When D022-MgAl3 (I4/mmm) is calculated with r²SCAN, the C11 is 121 GPa, the C12 is 53.5 GPa, the C13 is 51.4 GPa, the C33 is 114 GPa, the C44 is 45.5 GPa and the C66 is 47.4 GPa. When monoclinic Cl8 K1 Sb1 Sr2 (P2/m, no. 10) is calculated with r2SCAN+rVV10, the theoretical band gap is 3.34 eV. When monoclinic C2 P1 S3 Sc6 (C2/m, no. 12) is calculated with r²SCAN, the ε_2^inter(3 eV) is 8.9 and the ε_2^inter(5 eV) is 8.3. We ran r²SCAN on monoclinic K1 Nd1 O8 W2 (C2/m, no. 12) and found that its compression modulus is 99 GPa. When C14 Laves phase DyTc2 is calculated with r²SCAN (remark: elastically unstable), the volumetric mass density is 10.9 g/cm^3. When MgVIr2 (P4/mmm) is calculated with r²SCAN, the ρλ along the worst axis is 11.0 ×10⁻¹⁶ Ω m² and the transport spin polarisation is -1 %. We ran r²SCAN on monoclinic Bi1 Nb1 O4 (C2/c, no. 15) and found that its CBM effective mass is 1.40 m₀. We ran r²SCAN on tetragonal Ca3 Hf1 Pd4 (P4/mmm, no. 123) and found that its E_f is -0.68 eV/atom. We ran HSE06 on Fr2ZnF6 (Fm-3m) and found that its theoretical E_g^dir is 2.08 eV and its theoretical band gap with SOC is 1.87 eV. When orthorhombic La1 Ni1 Sn3 (Pmn2_1, no. 31) is calculated with r²SCAN, the N(E_F) with SOC is 0.30 per eV per atom. We ran r²SCAN on VWP4 (Cm) and found that its ρλ along the worst axis is 45.4 ×10⁻¹⁶ Ω m² and its transport spin polarisation is -5 %. When triclinic Ba2 Bi1 Ir1 O6 (P-1, no. 2) is calculated with r²SCAN, the conduction-band effective mass at 23° to the b direction is 1.2 m₀, the m_e* at 8° from c is 3.1 m₀ and the electron effective mass at 9° from the normal to the bc plane is 16 m₀.